Task: estimate the DFT (r2SCAN) result for the lanthanum-vacancy pair (La(Hf)–V(O)) in m-HfO2 (O site with 3 Hf ligands, mean bond length 2.08 Å, net spin moment 1 μB when the charge is 0 and 0 μB when it is -1) (remark: such values missed their lab check).
Answer: relaxation energy in charge state 0, from the equilibrium geometry of charge state -1 0.89 eV, S_HR in charge state 0, from the geometry of charge state -1 26, effective vibrational quantum ħΩ at charge 0 along the generalized coordinate Q between charge states 0 and -1 27 meV, relaxation energy in charge state -1, from the equilibrium geometry of charge state 0 0.82 eV, S_HR in charge state -1, from the geometry of charge state 0 25 and effective vibrational quantum ħΩ at charge -1 along the generalized coordinate Q between charge states 0 and -1 25 meV